DFT results

We ran r²SCAN+rVV10 on NbTe2Se [P21/m] and found that its atomic volume is 26 A^3/atom.
When orthorhombic LaAgSi<sub>2</sub> [Cmcm, orthorhombic] is calculated with DFT (r2SCAN), the density is 6.13 g cm⁻³, the E<sub>hull</sub> (compound itself excluded from the hull) is -3 meV atom⁻¹ and the DOS at the Fermi level is 0.25 per eV per atom.
We ran DFT (r2SCAN) on cubic GdHf<sub>3</sub>H<sub>8</sub> [Pm-3m, cubic] and found that its density is 10.33 g cm⁻³, its E<sub>hull</sub> (compound itself excluded from the hull) is 22 meV atom⁻¹, its cohesion energy is 4.05 eV atom⁻¹ and its DOS at the Fermi level is 0.25 per eV per atom.
We ran DFT (r2SCAN) on hexagonal MnRuAs [P-62m, hexagonal] and found that its transport spin polarisation P<sub>t</sub> is -45 %, its minimum plasma energy ħω_p over all directions is 2.10 eV, its highest Drude plasma frequency along any direction is 4.04 eV, its resistivity–MFP product is 29.7 10⁻¹⁶ Ω m², its ρλ along the best axis is 15.1 10⁻¹⁶ Ω m² and its ρ × λ (worst-case axis) is 57.3 10⁻¹⁶ Ω m².